Calculated properties

## cubic Mn-Rh-Ni-Ga compound MnRhNiGa (F-43m, no. 216), (110) face, film thickness 6.2 Å
HSE03 results
WF: 4.4 eV

## tetragonal Sc-Ru-Sn compound ScRu4Sn6 (I-42m, no. 121), (100) face, film thickness 10.2 Å
PBEsol results
WF: 4.3 eV

## monoclinic RhNbSe2Te2 (Pm, no. 6), nanosheet, 2 ML
HSE06+D3(BJ) results
remark: doubtful
WF: 5.1 eV

## tetragonal Pd-Bi compound Pd4Bi3 (I4/mmm, no. 139), (101) face, film thickness 3.5 Å
PBEsol results
WF: 4.5 eV

## Zr5Zn4Ga (P4/mmm), (110) surface, 4.4 Å film
LDA results
WF: 3.9 eV

## tetragonal lanthanum cobalt palladium antimonide (LaCoPdSb2) (P4/nmm, no. 129), (110) face, film thickness 4.5 Å
PBEsol results
WF: 3.8 eV

## tetragonal Ba-Ca-La compound BaCaLa (P4/nmm, no. 129), (100) face, film thickness 7.8 Å
HSE06 results
WF: 2.6 eV

## monoclinic Co-Pt-Ni compound CoPt2Ni4 (C2/m, no. 12), (100) face, film thickness 8.4 Å
HISS results
remark: doubtful
WF: 4.6 eV

## cubic Pt-Cu-Al compound PtCuAl (F-43m, no. 216), (110) face, film thickness 6.1 Å
HSE06 results
WF: 4.4 eV

## hexagonal strontium palladium phosphide (SrPdP) (P63/mmc, no. 194), (11-20) face, film thickness 6.1 Å
TM results
WF: 3.2 eV

## tetragonal Sr-Mg compound SrMg4 (I4/m, no. 87), (110) face, film thickness 20.3 Å
HSE06 results
WF: 3.7 eV

## cubic Zr-Nb-Mn compound ZrNbMn2 (Fm-3m, no. 225), (110) face, film thickness 8.7 Å
PBEsol results
WF: 4.3 eV

## Hf3C2N (P-3m1), (10-10) surface, 11.2 Å film
HSE06 results
WF: 4.5 eV

## Ti5Co3Al2 (P4/mmm), (101) surface, 11.3 Å film
PBEsol results
WF: 3.9 eV

## trigonal Ag-Au-Cu-Sn compound AgAuCuSn (P3m1, no. 156), (11-20) face, film thickness 8.4 Å
r2SCAN+D3(BJ) results
WF: 4.5 eV

## monoclinic manganese titanium sulfide (Mn2TiS4) (C2/m, no. 12), (010) face, film thickness 4.9 Å
PBEsol results
WF: 5.1 eV

## tetragonal yttrium zirconium nitride (YZrN2) (P4/mmm, no. 123), (110) face, film thickness 9.4 Å
TM results
remark: doubtful
WF: 1.9 eV

## PdAu2 (R-3m), (11-20) surface, 5.7 Å film
PBEsol results
WF: 5.1 eV

## Ni2AgSn (Ama2), (100) surface, 4.4 Å film
r²SCAN results
WF: 4.5 eV

## tetragonal Ni-Al compound Ni8Al (I4/mmm, no. 139), (001) face, film thickness 5.2 Å
HSE06 results
remark: doubtful: the run may have ended in a false, metastable or unconverged electronic or spin state
WF: 4.4 eV

## IrGeSe, (001) film, about 14 Å thick (on the ordered crystal's own axes), with Te for the outermost Se
r²SCAN results
WF: 4.6 eV

## rhombohedral CsCO3 (R-3c, no. 167), (11-20) face, film thickness 8.9 Å
BEEF-vdW results
WF: 6.4 eV

## orthorhombic Fe-Co-Ni compound Fe2CoNi3 (Cmmm, no. 65), (100) face, film thickness 3.5 Å
HSE06 results
remark: doubtful
WF: 4.1 eV

## La4AgAl (P4/mmm), (110) surface, 10.9 Å film
vdW-DF-cx results
WF: 2.5 eV